Zn2PCl (P3m1) / r2SCAN+rVV10 / formation energy -0.57 eV/atom
Y2GeTe7 (Cmm2) / r2SCAN+D4 / atomic volume 30.0 Å³/atom
Dy4Ge3Se3S9 (R3c) / r2SCAN (remark: 4f moments left out) / net magnetic moment μ 0.00 μB per atom
MgNaF3 (R3c) / r2SCAN / hydrostatic piezoelectric strain constant 5.9 pC/N / minimum principal piezoelectric strain coefficient for a field along the polar axis -5.1 pC/N / largest shear component of the piezoelectric tensor dij 16.4 pC/N / max. thickness-shear k² 10.6 %
RuY3I3 (P21/m) / r2SCAN+rVV10 / degree of current spin polarization (negative when minority-spin dominated) 0.0 % / root-mean-square Fermi speed ⟨v_F²⟩^(1/2) 1.81 10⁵ m/s / min. plasma freq. over all directions 0.38 eV / resistivity scaling figure of merit ρ0 × λ 140.9 10⁻¹⁶ Ω m² / best-axis ρλ product 62.6 10⁻¹⁶ Ω m² / ρλ along the worst axis 452.9 10⁻¹⁶ Ω m²
AuKTe (Pmma), temperature: 600, doping: 20 / a relaxation time of 10 fs in r2SCAN with spin-orbit coupling / (S²σ)_max for electron doping (CRTA, τ = 10 fs, T = 600 K) 12.7 μW/(cm K²) / maximum p-type power factor at 600 K (τ = 10 fs) 35.9 μW/(cm K²)
Mg3Sb2 (P-3m1) / r2SCAN+rVV10 / mh* along the heaviest direction 1.08 m0 / energy separation between the highest and second-highest valence bands at the VBM k-point 0.42 eV / minimum interband spacing to the next-higher band over near-edge electron states 0.97 eV / closest approach in energy of the top valence band to the next lower band around the VBM 0.32 eV / average effective mass of the heavier carrier 0.29 m0 / electron–hole directional contrast 7.1; vs measured: hole mass = 0.57 m_e (hexagonal, density-of-states)
YLiS2 (R-3m) / r2SCAN / calculated Kane energy EP of the lowest direct interband transition 2.25 eV